Formula & Space group & Method & DOS at E$_F$ [per eV per atom] \\
\hline
Ti$_3$Ru$_4$Ga & Pmmm & DFT-r2SCAN & 0.32 \\